{"compound": "lithium niobium bismuth oxide (Li2NbBiO6)", "space_group": "No. 146", "system": "Sn-on-Bi substitution, substituted fraction x = 1/4", "method": "DFT-r2SCAN", "remark": "doubtful", "total spin moment per cell [Bohr magnetons]": 1}
{"compound": "Zn3SSeTe", "space_group": "No. 156", "system": "neutral Zn vacancy (next to 1 S and 3 Se), 36-atom supercell", "method": "r2SCAN+rVV10", "remark": "doubtful: the moment doesn't fit the electron count, so bands are partly filled on this k-mesh", "total spin moment per cell [Bohr magnetons]": 0.653, "maximum spin magnetic moment on a single atom [Bohr magnetons]": 0.075}
{"compound": "GaAlO3", "space_group": "R3c", "system": "neutral Ga vacancy, 40-atom cell", "method": "DFT-PBEsol", "total spin moment per cell [Bohr magnetons]": 2.999, "maximum spin magnetic moment on a single atom [Bohr magnetons]": 0.381}
{"compound": "Al3GaO6", "space_group": "R3", "system": "Zn substituting for Al (site 2 of 3), 1 in 12", "method": "DFT-PBE", "total spin moment per cell [Bohr magnetons]": 0.999, "maximum spin magnetic moment on a single atom [Bohr magnetons]": 0.100}
{"compound": "barium titanium tin oxide (Ba2TiSnO6)", "space_group": "No. 38", "system": "neutral Sn vacancy, 40-atom supercell", "method": "DFT (LDA)", "total spin moment per cell [Bohr magnetons]": 3.994, "maximum spin magnetic moment on a single atom [Bohr magnetons]": 0.276}
{"compound": "rock-salt SrSe", "space_group": "Fm-3m", "system": "neutral Sr vacancy, 32-atom cell", "method": "PBE+D3(BJ)", "remark": "doubtful: the moment doesn't fit the electron count, so bands are partly filled on this k-mesh", "total spin moment per cell [Bohr magnetons]": 1.687, "maximum spin magnetic moment on a single atom [Bohr magnetons]": 0.223}
{"compound": "magnesium zinc oxide (MgZnO2)", "space_group": "No. 115", "system": "Mn-on-Zn substitution, substituted fraction x = 1/8", "method": "LDA+U", "total spin moment per cell [Bohr magnetons]": 5, "maximum spin magnetic moment on a single atom [Bohr magnetons]": 4.438}
{"compound": "cadmium manganese telluride (Cd3MnTe4)", "space_group": "No. 25", "system": "Sb-on-Te substitution (next to 3 Cd and 1 Mn), substituted fraction x = 1/16", "method": "DFT-PBEsol", "total spin moment per cell [Bohr magnetons]": 0.998, "maximum spin magnetic moment on a single atom [Bohr magnetons]": 4.093}
{"compound": "yttrium scandium aluminum nitride (Y3Sc2Al2N7)", "space_group": "No. 160", "system": "O-on-N substitution (site 2 of 7), substituted fraction x = 1/21", "method": "DFT-r2SCAN", "remark": "doubtful", "total spin moment per cell [Bohr magnetons]": 0.369, "maximum spin magnetic moment on a single atom [Bohr magnetons]": 0.029}
{"compound": "GeSi5N8", "space_group": "No. 82", "system": "neutral N vacancy (next to 3 Si), 28-atom supercell", "method": "DFT-PBEsol", "remark": "doubtful", "total spin moment per cell [Bohr magnetons]": 1}
{"compound": "calcium lead fluoride (CaPbF4)", "space_group": "No. 11", "system": "O-on-F substitution (site 1 of 4), O doping level: 12.5%", "method": "PBEsol+D3", "total spin moment per cell [Bohr magnetons]": 0.999, "maximum spin magnetic moment on a single atom [Bohr magnetons]": 0.507}
{"compound": "Mg8S7Se", "space_group": "No. 156", "system": "neutral Mg vacancy (site 8 of 8), 48-atom supercell", "method": "DFT-PBEsol", "total spin moment per cell [Bohr magnetons]": 1.936, "maximum spin magnetic moment on a single atom [Bohr magnetons]": 0.274}
{"compound": "SnHfSi2O8", "space_group": "No. 119", "system": "Sb-on-Sn substitution, substituted fraction x = 1/4", "method": "DFT-PBE", "total spin moment per cell [Bohr magnetons]": 0.924, "maximum spin magnetic moment on a single atom [Bohr magnetons]": 0.277}
{"compound": "GeSi3", "space_group": "No. 156", "system": "neutral Si vacancy (next to 3 Ge and 1 Si), 36-atom supercell", "method": "rSCAN", "remark": "doubtful", "total spin moment per cell [Bohr magnetons]": 0.500, "maximum spin magnetic moment on a single atom [Bohr magnetons]": 0.145}
{"compound": "Al4P3Sb", "space_group": "No. 1", "system": "Si-on-P substitution (site 2 of 3), substituted fraction x = 1/12", "method": "DFT-PBEsol", "remark": "doubtful", "total spin moment per cell [Bohr magnetons]": 0.283, "maximum spin magnetic moment on a single atom [Bohr magnetons]": 0.025}
{"compound": "Al3PAs2", "space_group": "I-4m2", "system": "neutral P vacancy, 30-atom cell", "method": "DFT (LDA)", "total spin moment per cell [Bohr magnetons]": 1, "maximum spin magnetic moment on a single atom [Bohr magnetons]": 0.044}
{"compound": "scandium bismuth aluminum oxide (Sc2BiAlO6)", "space_group": "No. 146", "system": "neutral Bi vacancy, 40-atom supercell", "method": "DFT (LDA)", "total spin moment per cell [Bohr magnetons]": 1, "maximum spin magnetic moment on a single atom [Bohr magnetons]": 0.166}
{"compound": "In2Ga2SSe3", "space_group": "P3m1", "system": "Cd substituting for Ga (site 2 of 2), 1 in 8", "method": "PBE+D3(BJ)", "remark": "doubtful: the moment doesn't fit the electron count, so bands are partly filled on this k-mesh", "total spin moment per cell [Bohr magnetons]": 0.555, "maximum spin magnetic moment on a single atom [Bohr magnetons]": 0.032}
{"compound": "magnesium zinc sulfide (Mg3ZnS4)", "space_group": "No. 221", "system": "Ag-on-Zn substitution, substituted fraction x = 1/4", "method": "PW91", "remark": "doubtful", "total spin moment per cell [Bohr magnetons]": 0.003, "maximum spin magnetic moment on a single atom [Bohr magnetons]": 0.001}
{"compound": "ilmenite-type LiNbO3", "space_group": "R-3", "system": "Mo substituting for Nb, 1 in 8", "method": "WC", "total spin moment per cell [Bohr magnetons]": 1, "maximum spin magnetic moment on a single atom [Bohr magnetons]": 0.639}
{"compound": "Na5Cl4Br", "space_group": "R-3m", "system": "neutral Cl vacancy (site 1 of 2), 30-atom cell", "method": "DFT-r2SCAN", "total spin moment per cell [Bohr magnetons]": 1, "maximum spin magnetic moment on a single atom [Bohr magnetons]": 0.021}
{"compound": "indium gallium phosphide (InGaP2)", "space_group": "No. 160", "system": "Cd-on-In substitution (site 2 of 2), -1% equibiaxial strain in (0001) ∥ cubic {111}, replacing 1 in every 8", "method": "DFT (LDA)", "remark": "doubtful", "total spin moment per cell [Bohr magnetons]": 0.324, "maximum spin magnetic moment on a single atom [Bohr magnetons]": 0.069}
{"compound": "marcasite-type RuP2", "space_group": "Pnnm", "system": "Co substituting for Ru, 12.5% Co", "method": "DFT-PBE", "remark": "doubtful: the moment doesn't fit the electron count, so bands are partly filled on this k-mesh", "total spin moment per cell [Bohr magnetons]": 0.852, "maximum spin magnetic moment on a single atom [Bohr magnetons]": 0.533}
{"compound": "WSSe", "system": "neutral antisite S on the W sublattice in a sheet, 36-atom supercell", "method": "DFT-PBE", "remark": "doubtful", "total spin moment per cell [Bohr magnetons]": 1.997}